CsLiTeBr4Cl2 (C2) was studied in DFT (PBEsol), where its transverse speed of sound in a polycrystal equals 1.129 km/s and its elastic Debye temperature equals 114.4 K.
LuMn2O6 (P-31m) was studied in DFT (PBEsol), where its transverse speed of sound in a polycrystal equals 3.454 km/s and its elastic Debye temperature equals 522.3 K.
Al4Se5S (P1) was studied in PET-OMAD-S+D3(BJ) (machine-learned potential), where its transverse speed of sound in a polycrystal equals 2.534 km/s and its elastic Debye temperature equals 295.8 K.
Within MACE-MPA-0 (machine-learned potential), Mg4MnRu3Al4 (Immm) is found to have a transverse speed of sound in a polycrystal of 3.208 km/s and an elastic Debye temperature of 400.6 K.
Within SevenNet-l3i5 (machine-learned potential), HfZr2N4 (Cm) is found to have a transverse speed of sound in a polycrystal of 3.623 km/s and an elastic Debye temperature of 501.5 K.
Within PET-OMat-S (machine-learned potential), Ni6SnSb (P-6m2) is found to have a transverse speed of sound in a polycrystal of 2.483 km/s and an elastic Debye temperature of 354.2 K.
Ta2NbC2N (Cm) was studied in SevenNet-l3i5 (machine-learned potential), where its transverse speed of sound in a polycrystal equals 3.549 km/s and its elastic Debye temperature equals 521.3 K.
Hf3ZrGe4 (Cm) was studied in PET-OMAD-S (machine-learned potential), where its transverse speed of sound in a polycrystal equals 2.422 km/s and its elastic Debye temperature equals 306.8 K.
InGaS2Te (Cc) was studied in DFT (PBEsol), where its transverse speed of sound in a polycrystal equals 1.647 km/s and its elastic Debye temperature equals 180.2 K.
Within DFT (PBEsol), Ti2SiO6 (C2) is found to have a transverse speed of sound in a polycrystal of 2.707 km/s and an elastic Debye temperature of 340.6 K.
Within PET-MAD-S 1.6 (machine-learned potential), Ti3Zn6Si2Ge (C2/m) is found to have a transverse speed of sound in a polycrystal of 2.981 km/s and an elastic Debye temperature of 407.1 K.
Within DFT (PBEsol), Ti2CrN (P-3m1) is found to have a transverse speed of sound in a polycrystal of 3.509 km/s and an elastic Debye temperature of 510.1 K.